Simulation summary

With hybrid DFT (HSE06), we obtain for Cu on Nb's site in sulvanite Cu3NbS4 in P-43m an acceptor ionization energy (-/0) of 0.78 eV, a (-/0) thermodynamic transition level below the conduction band edge of 1.85 eV, a (2-/-) thermodynamic transition level above the valence band edge of 1.99 eV and a (2-/-) thermodynamic transition level below the conduction band edge of 0.64 eV.

Calculations on the (10-11) surface of alpha-B in R-3m (ending in B over B and 2 B, from the bulk band edges) with DFT (r2SCAN) yield an ionization energy of 4.95 eV.